Simulation summary

crystal  system  functional  remark  result
AlCl3/chlorinated rutile-TiO2(110) (Cl_t 2.6 nm⁻², Cl_br 2.6 nm⁻²)  coverage 0.87 per nm², intact  HSE06-D3//r2SCAN+rVV10  not checked against measurements; depends on the slab's thickness; counts from the monomer, though the vapour can be largely dimers  adsorption energy (negative if bound) -1.96 eV
substrate-free MoS2 monolayer with sulfur vacancies on 1/16 of its top-face S sites and adsorbed XeF2  coverage 0.72 per nm², intact  HSE06-D3//r2SCAN+rVV10  not checked against measurements; at best metastable, as a reacted form is lower in r2SCAN+rVV10  adsorption energy (negative if bound) -0.44 eV
Hf(OiPr)4 adsorbed on α-cristobalite SiO2(101) with 4.9 single silanols per nm²  coverage 0.61 per nm², intact  r2SCAN+rVV10  this method missed its lab check; counts from the monomer, though the vapour can be largely dimers; at best metastable, as a reacted form is lower in r2SCAN+rVV10  adsorption energy (negative if bound) -1.69 eV
Mo(CO)6 at the mono-H-terminated Si(110) surface, one H per topmost Si  coverage 0.80 per nm², intact  ωB97M-V//r2SCAN+rVV10  not checked against measurements  adsorption energy (negative if bound) -0.39 eV
Et2S adsorbed on bare Cu(111)  coverage 1.14 per nm², intact  vdW-DF2  the same calculation in r2SCAN+rVV10 missed its lab check  adsorption energy (negative if bound) -0.65 eV
CoCp2 adsorbed on β-Si3N4(0001) with 6.0 F and 6.0 NH per nm²  coverage 0.67 per nm², intact  RPBE-D3//r2SCAN+rVV10  not checked against measurements  adsorption energy (negative if bound) -0.45 eV
Cl2 adsorbed on hydroxylated wurtzite ZnO(10-10), with 3.0 terminal OH, 3.0 bridging OH and 3.0 H2O per nm²  coverage 0.75 per nm², intact  r2SCAN+rVV10  not checked against measurements  adsorption energy (negative if bound) -0.51 eV
2,2,6,6-tetramethyl-3,5-heptanedione (enol) adsorbed on hydroxylated α-Al2O3(0001), with 15.3 bridging OH per nm²  coverage 0.73 per nm², intact  r2SCAN+rVV10  not checked against measurements  adsorption energy (negative if bound) -1.01 eV
RuOF3 on Ru(0001)  -  RPBE//rev-vdW-DF2  the same calculation in rev-vdW-DF2 missed its lab check  adsorption energy (negative if bound) -3.10 eV; formation energy (against Ru(s), HF(g), H2O(g) and H2(g)) 1.10 eV
adsorbed AlH3 on the Al-terminated γ-TiAl(110) surface  -  rev-vdW-DF2  this method missed its lab check  adsorption energy (negative if bound) -2.02 eV; formation energy (against Al(s) and H2(g)) -0.64 eV
MeSH adsorbed on bare RuAl(110)  coverage 1.00 per nm², intact  RPBE  the same calculation in r2SCAN+rVV10 missed its lab check; at best metastable, as a reacted form is lower in r2SCAN+rVV10  adsorption energy (negative if bound) -0.82 eV
atomic O adsorbed on TiN(111), with a full layer of O in the places of the next N  coverage 1.08 per nm²  rev-vdW-DF2  not checked against measurements; an idealized termination; a bond of the surface opens  adsorption energy (negative if bound) -5.45 eV; adsorption energy (against half a free O2 molecule) -2.36 eV
Si(OEt)4 adsorbed on bare Co(0001)  coverage 0.68 per nm², intact  vdW-DF2  the same calculation in r2SCAN+rVV10 missed its lab check  adsorption energy (negative if bound) -0.86 eV
adsorbed InCl3 on amorphous HfO2 at an OH coverage of 6.7 groups per nm²  coverage 0.84 per nm², intact  ωB97M-V//r2SCAN+rVV10  not checked against measurements; one small patch, and a learned potential made the glass; counts from the monomer, though the vapour can be largely dimers  adsorption energy (negative if bound) -2.40 eV
Al/Ni-terminated NiAl(110) with adsorbed AlH2I  -  RPBE//rev-vdW-DF2  the same calculation in rev-vdW-DF2 missed its lab check  adsorption energy (negative if bound) -1.47 eV; formation energy (against Al(s), HI(g) and H2(g)) -1.59 eV
CH3CH2CH3 on Mo(321)  -  rev-vdW-DF2  this method missed its lab check  adsorption energy (negative if bound) -0.53 eV; formation energy (against CH4(g) and H2(g)) 0.81 eV
adsorbed SiH3Cl on the Si0.5Ge0.5(100)-2×1 surface with singly H-terminated dimers (one H per dimer atom)  coverage 0.82 per nm², intact  rev-vdW-DF2//r2SCAN+rVV10  not checked against measurements; one random arrangement of the alloy  adsorption energy (negative if bound) -0.27 eV
further Cl atom added to Rh(111) with an existing Cl coverage of 4.0 atoms nm⁻²  1.01 nm² cell  r2SCAN+rVV10//rev-vdW-DF2  the same calculation in rev-vdW-DF2 missed its lab check on clean surfaces; the slab's lower magnetic state isn't used  adsorption energy (negative if bound) -3.41 eV; change in adsorption energy from the clean surface (positive if weaker) 0.40 eV
surface-bound CH3C(CH2)CH3 on aluminum-terminated θ-CuAl2(001)  -  RPBE//rev-vdW-DF2  the same calculation in rev-vdW-DF2 missed its lab check  adsorption energy (negative if bound) -0.12 eV; formation energy (against CH4(g) and H2(g)) 3.56 eV
EtOH adsorbed on bare β-Mo2N(001)  coverage 0.69 per nm², intact  rev-vdW-DF2  the same calculation in r2SCAN+rVV10 missed its lab check; the surface is metastable, as it has a lower form  adsorption energy (negative if bound) -1.00 eV
WOCl4(ads) on Si-terminated WSi2(112), tetragonal phase  -  optB88-vdW//rev-vdW-DF2  the same calculation in rev-vdW-DF2 missed its lab check; some starts fell apart, so it may be short-lived  adsorption energy (negative if bound) -2.41 eV; formation energy (against W(s), HCl(g), H2O(g) and H2(g)) -4.13 eV
MgCp2 adsorbed on bare AlN(10-10)  coverage 1.08 per nm², intact  RPBE-D3//r2SCAN+rVV10  not checked against measurements; partly dissociated, with a bond stretched by over 18%  adsorption energy (negative if bound) -3.38 eV
IrI3 on Ir(111)  -  r2SCAN+rVV10//rev-vdW-DF2  the same calculation in rev-vdW-DF2 missed its lab check  adsorption energy (negative if bound) -6.66 eV; formation energy (against Ir(s), HI(g) and H2(g)) -4.69 eV
N2O adsorbate on the clean (110) face of rutile-structured SnO2  coverage 0.78 per nm², intact  HSE06-D3//r2SCAN+rVV10  depends on the slab's thickness  adsorption energy (negative if bound) -0.59 eV